First-principles data

With r2SCAN+rVV10, we obtain for the reaction Ti-O + H2O → Ti-OH + H-O of one molecule with one Ti-O bond in TiSi2O6 (amorphous) (at one 1.75 Å bond picked for a low transition state, with the attacked Ti bonded to 4 O, and the leaving O to 2 Ti at an angle of 99° to the bond, before the molecule comes) (remark: a learned potential made the glass) a Bader charge of the attacked Ti of 2.23 e and a Bader charge of the leaving O of -1.03 e.

With r2SCAN+rVV10, we obtain for the reaction Ti-O + H2O → Ti-OH + H-O of one molecule with one Ti-O bond in TiO2 (amorphous) (at one 1.82 Å bond picked for a low product, with the attacked Ti bonded to 5 O, and the leaving O to 2 Ti at an angle of 146° to the bond, with the molecule beside it, before it reacts) (remark: a learned potential made the glass; other bonds change too) a Bader charge of the attacked Ti of 2.29 e, a Bader charge of the leaving O of -1.20 e, a Bader charge of the molecule's O of -1.31 e and a Bader charge of the transferred H of 0.68 e.